{"compound": "amorphous InGaZnO4 (a-InGaZnO4)", "system": "Ga atom (bonded to 4 O; 3.03 Å from the defect) at interstitial H (charge -1; as H on metal; nearest metals In at 1.8 Å, In at 2.0 Å, Ga at 3.0 Å, Ga at 3.0 Å and In at 3.1 Å)", "method": "r2SCAN", "remark": "such values missed their lab check; a learned potential made the glass; usually not the lowest form at this charge; includes a lasting rearrangement of the glass", "NQCC C_Q for Ga-71 [MHz]": 16.2, "ηQ": 0.69}